{"compound": "zinc-blende GaAs", "space_group": "F-43m", "system": "Si on As's site next to Si on As's site, charge -1, spin 1/2, about C2v symmetry, nucleus: As with 4 Ga at 2.45 to 2.46 Å, 8.05 Å from the atom with the most spin, mean of 2 alike", "method": "PBEsol on HSE06 geometries", "remark": "probably depends on the cell's size", "quadrupole coupling constant e²qQ/h of ⁷⁵As [MHz]": 6.47, "site spin magnetisation (Voronoi-cell integration) [electrons]": 0.019}
{"compound": "gaseous WOCl4(py)⁻", "system": "doublet, anion of: tetrachlorooxo(pyridine)tungsten", "method": "ωB97X-D3(BJ)", "ZPE [eV]": 2.717}
{"compound": "HfSiO4", "space_group": "I41/amd", "system": "Mn on Hf's site, charge 0, spin 3/2, about C2v symmetry, nucleus: O with 1 Si at 1.64 Å, 1 Mn at 2.10 Å and 1 Hf at 2.27 Å, 2.1 Å from the atom with the most spin, mean of 2 alike", "method": "PBEsol on HSE06 geometries", "isotropic hyperfine parameter a for ¹⁷O [MHz]": -6.73, "anisotropic ¹⁷O hyperfine coupling constant b (A∥ = a + 2b) [MHz]": 1.89, "¹⁷O quadrupolar coupling constant CQ [MHz]": -4.50, "site spin magnetisation (Voronoi-cell integration) [electrons]": 0.021}
{"compound": "beta-Ga2O3", "system": "Cl–Zn complex (Cl_O–Zn_Ga), lowest-energy configuration for each charge state", "method": "hybrid DFT (HSE06)", "remark": "the supercell may bias an open shell's anisotropy; not checked against measurements", "change in defect formation energy at -1.5% volumetric strain under hydrostatic deformation, charge state +1, Fermi level at the VBM [meV]": 225, "change in defect formation energy at +1.5% volumetric strain under hydrostatic deformation, charge state +1, Fermi level at the VBM [meV]": -221, "formation energy at +2% (001) biaxial strain relative to the unstrained crystal, charge state +1, Fermi level at the valence band maximum [meV]": -367, "ΔE^f (q = +1, EF = Ev, σ ∥ [100], ε = -1%) [meV]": 63, "ΔE^f (q = +1, EF = Ev, σ ∥ [100], ε = +1%) [meV]": -62}
{"compound": "bare Ta(110)", "system": "O atom (in C4O4W; bonded to C) of the adsorbed product of the step W(CO)5* → W(CO)4* + CO* (earlier: W(CO)6 dissociates at its bond to CO), coverage 0.81 per nm²", "method": "RPBE ΔSCF on r2SCAN+rVV10 geometries", "remark": "its lab check passed, but had no case like this; the product may have lower forms; a charge-transfer final state, so the main line may lie higher", "O 1s binding energy (referenced to the Fermi level, calibrated to one measured line) [eV]": 531.97}
{"compound": "oxygen vacancy in amorphous In–Ga–O (In:Ga = 1:5)", "system": "independent structural model 7 with 180 atoms", "method": "HISS + transition-state theory with r2SCAN prefactors", "remark": "a learned potential made the glass; not checked against measurements", "log10 D0 (cm²/s), q = +2, 100–400 °C": -2.4}
{"compound": "antipolar orthorhombic (Pbca) Hf0.5Zr0.5O2 doped with 12.5 cat.% Ti", "system": "in-plane lattice fixed to the polar phase's (111) plane at -2% biaxial strain, most stable orientation of this phase, one Hf14Zr14Ti4O64 special quasirandom structure", "method": "r2SCAN+rVV10", "average Bader charge per Ti atom [e]": 2.36, "average Bader charge per Hf atom [e]": 2.72, "average Bader charge per Zr atom [e]": 2.69, "average Bader charge per O atom [e]": -1.33}
{"compound": "2H-WS2", "system": "N incorporated on the S sublattice (N_S), 2H polytype, at the measured lattice, charge 0, C3v symmetry, local vibrational mode: the highest of 3", "method": "DFT (r2SCAN)", "harmonic wavenumber ν̃ [cm-1]": 615, "harmonic wavenumber after ¹⁴N → ¹⁵N isotopic substitution at the defect N atom [cm-1]": 596}
{"compound": "uncharged aqueous species [RuO2(C2H3O2)(OH)(H2O)]", "system": "trigonal bipyramidal, triplet, ligand bound by 1 carboxyl O; ligand, in any protonation state: acetate", "method": "ωB97M-V/SMD//B3LYP-D4 with no outer waters", "Wiberg bond index (WBI) for Ru–O(carboxyl)": 0.43, "lowest Ru–oxo Wiberg bond index": 1.46, "highest Wiberg bond index between ruthenium and an oxo oxygen": 1.48, "WBO(Ru–OH)": 0.77, "Ru–OH2 Wiberg bond index": 0.27}
{"compound": "hydroxylated (101) face of α-cristobalite SiO2 with 4.9 OH nm⁻² present as single silanols", "system": "band of the Si-O stretch of O bonded to Hf and Si (mixed with the Hf-O stretch of O bonded to Hf and Si; one mode per cell) at the reacting site before the step O-HfCl3* + H2O2 → O-HfCl2(OOH)* + HCl (earlier: HfCl4 binds at O-H and loses Cl as HCl), A_cell = 1.6 nm²", "method": "rev-vdW-DF2", "mean bond length ⟨r⟩ of the stretching bonds [angstrom]": 1.631}
{"compound": "amorphous In-Zn oxide (In:Zn = 5:1)", "system": "O atom (bonded to 3 In; to 4 In without the defect; 2.02 Å from the defect) at an O vacancy holding one H (charge +1; as H on metal; the missing O was bonded to 3 In; nearest metals In at 1.9 Å, In at 2.0 Å, In at 2.1 Å, Zn at 3.5 Å and In at 3.5 Å)", "method": "DFT (r2SCAN)", "remark": "not checked against measurements; a learned potential made the glass; without the cell's charged background, about 0.2 eV higher per unit of positive charge; with the core hole its sign may differ", "initial-state ΔBE(O 1s) vs. the O mean in the defect-free film [eV]": -0.31, "change in the atom's initial-state O 1s binding energy on introducing the defect [eV]": -0.37}
{"compound": "a-Ga-Zn-O (cation ratio Ga:Zn = 1:1)", "system": "O atom (bonded to 1 Ga and 2 Zn; 3.34 Å from the defect) at an O vacancy holding one H (charge -1; as H on metal; the missing O was bonded to 2 Ga and 1 Zn; nearest metals Ga at 1.2 Å, Ga at 1.7 Å, Zn at 2.7 Å, Ga at 3.5 Å and Zn at 3.6 Å)", "method": "DFT (r2SCAN)", "remark": "such values missed their lab check; a learned potential made the glass; metals trap two of the electrons", "¹⁷O quadrupole coupling constant (C_Q) [MHz]": 4.66, "quadrupolar asymmetry parameter ηQ": 0.72}
{"compound": "ordinary Si-Si bond close to the interface of SiO2 with Si0.75Ge0.25(001) coherently strained to Si", "system": "1.5 Å into the Si0.75Ge0.25 from interface 1, total charge 0, reaction: Si-Si + H2O → Si-OH + H-Si", "method": "HISS", "remark": "one path at one site in one model; a route with other bond changes is lower; more than one step, with one saddle converged; HSE06 and r2SCAN have different tops; not checked against measurements", "TS energy referenced to the separated reactants, neutral site and gas-phase H2O [eV]": 3.03}
{"compound": "hydrolytic Si–O bond scission by water alone in aqueous Si(OH)3-OAl(OH)2(H2O) (a molecular model of aluminum silicate)", "system": "associative pathway in pure water, 3 extra explicit H2O", "method": "ωB97M-V/C-PCM//B3LYP-D4", "remark": "this method missed its lab check; the metal has fewer neighbors than in many solids, so may react far more easily than its film; the metal may hold too few waters; forms with a further bridge, which can be much lower, were left out", "activation free energy at 25 °C (largest rise from the reactants or any earlier minimum) [kJ/mol]": 76.5, "log10 of the Eyring rate constant per bond (s⁻¹) in pure water at 25 °C": -0.6}
{"compound": "homogeneous gas-phase protolytic reaction between SiI3OCH3 and HI producing SiI4 and CH3OH", "method": "ωB97M-V//ωB97X-D3(BJ)", "remark": "this method missed its lab check on activation energies", "enthalpy of activation at 298 K (singlet pathway, from separated reactants) [kJ/mol]": 100.4}
{"compound": "(10-10)-oriented AlN whose outermost Al atoms each carry one NH2 and whose outermost N atoms each carry one H", "system": "C atom (bonded to 3 H and N; one of 8 alike) of intact adsorbed Hf(NMe2)4, θ = 1.08 nm⁻²", "method": "r2SCAN ΔSCF on r2SCAN+rVV10 geometries", "remark": "not checked against measurements", "core-level shift of C 1s, referenced to C bonded to 3 H and N in isolated Hf(NMe2)4, mean of 8 such atoms [eV]": -1.42, "initial-state effect on the C 1s CLBE shift, referenced to C bonded to 3 H and N in Hf(NMe2)4 vapor, mean over 8 such atoms [eV]": -0.52, "ΔBE_final(C 1s) vs. gas-phase TDMAHf, C with 3 H and N neighbours, mean over 8 such atoms [eV]": -0.90}